According to rev-vdW-DF2, a single Ru adatom on bare GaN(10-10) (remark: the same calculation in r2SCAN+rVV10 missed its lab check on metal adatoms) has an adatom adsorption energy E_ads (gas-phase atom as zero, negative if bound) of -3.310 eV.

According to RPBE, a single W adatom on one layer of pseudomorphic Zn on Cu(100) (remark: the same calculation in r2SCAN+rVV10 missed its lab check on metal adatoms; the adatom is metastable, as it's lower once it enters or rearranges the surface; functionals disagree on its spin; the added element's arrangement is assumed) has an adatom adsorption energy E_ads (gas-phase atom as zero, negative if bound) of -2.695 eV.

At the HSE06+D3(BJ)//r2SCAN+rVV10 level, Ag/α-Al2O3(0001) (single adatom, clean surface) (remark: the same calculation in r2SCAN+rVV10 missed its lab check on metal adatoms) shows an adatom adsorption energy E_ads (gas-phase atom as zero, negative if bound) of -0.751 eV.

At the r2SCAN+rVV10 level, a single Cu adatom on Co(0001) under 1.5% of biaxial tension (remark: this method missed its lab check on metal adatoms) shows an adatom adsorption energy E_ads (gas-phase atom as zero, negative if bound) of -3.364 eV.

At the rev-vdW-DF2 level, a single Ru adatom on monolayer MoS2 (remark: the same calculation in r2SCAN+rVV10 missed its lab check on metal adatoms) shows an adatom adsorption energy E_ads (gas-phase atom as zero, negative if bound) of -3.191 eV.

At the r2SCAN+rVV10 level, a single Mo adatom on the W(110) surface alloy with 25 at.% Ge in the outermost layer (remark: this method missed its lab check on metal adatoms; the adatom is metastable, as it's lower once it enters or rearranges the surface; the added element's arrangement is assumed) shows an adatom adsorption energy E_ads (gas-phase atom as zero, negative if bound) of -4.315 eV.

According to r2SCAN+rVV10, a lone Mo adatom on an Pb-doped Mo(110) surface (1/4 of top-layer sites substituted) (remark: this method missed its lab check on metal adatoms; the adatom is metastable, as it's lower once it enters or rearranges the surface; the added element's arrangement is assumed) has an adatom adsorption energy E_ads (gas-phase atom as zero, negative if bound) of -4.009 eV.

According to PBEsol, a single P adatom on the Ir(111) surface (remark: not checked against measurements) has an adatom adsorption energy E_ads (gas-phase atom as zero, negative if bound) of -5.985 eV.

According to r2SCAN+rVV10, isolated Mo(ads) on biaxially strained Ru(0001) (ε = −3%, compressive) (remark: this method missed its lab check on metal adatoms) has an adatom adsorption energy E_ads (gas-phase atom as zero, negative if bound) of -4.809 eV.

According to PBEsol, a single Rh adatom on bare AlN(10-10) (remark: the same calculation in r2SCAN+rVV10 missed its lab check on metal adatoms) has an adatom adsorption energy E_ads (gas-phase atom as zero, negative if bound) of -4.083 eV.

At the RPBE level, an isolated Ir atom on TiN(111) capped with a complete layer of O on the lattice sites of the next N layer (remark: the same calculation in r2SCAN+rVV10 missed its lab check on metal adatoms; the adatom is metastable, as it's lower once it enters or rearranges the surface; an idealized termination) shows an adatom adsorption energy E_ads (gas-phase atom as zero, negative if bound) of -1.954 eV.

According to RPBE, an isolated Mo atom adsorbed on Rh(111) covered by two pseudomorphic Ru overlayers (remark: the same calculation in r2SCAN+rVV10 missed its lab check on metal adatoms; the added element's arrangement is assumed) has an adatom adsorption energy E_ads (gas-phase atom as zero, negative if bound) of -4.611 eV.

According to r2SCAN+rVV10, a single Al atom adsorbed on graphene (remark: this method missed its lab check on metal adatoms) has an adatom adsorption energy E_ads (gas-phase atom as zero, negative if bound) of -1.012 eV.

At the HSE06+D3(BJ)//r2SCAN+rVV10 level, an isolated Ag adatom on H-passivated Si(111) with one H per top-layer Si atom (remark: the same calculation in r2SCAN+rVV10 missed its lab check on metal adatoms; the program warned about an electronic state) shows an adatom adsorption energy E_ads (gas-phase atom as zero, negative if bound) of -0.520 eV.

According to RPBE, isolated Ir(ads) on biaxially strained Ta(110) (ε = −3%, compressive) (remark: the same calculation in r2SCAN+rVV10 missed its lab check on metal adatoms) has an adatom adsorption energy E_ads (gas-phase atom as zero, negative if bound) of -7.601 eV.

According to r2SCAN+rVV10, Pt/β-Si3N4(0001) (single adatom, clean surface) (remark: this method missed its lab check on metal adatoms; the surface is metastable, as it has a lower form) has an adatom adsorption energy E_ads (gas-phase atom as zero, negative if bound) of -5.592 eV.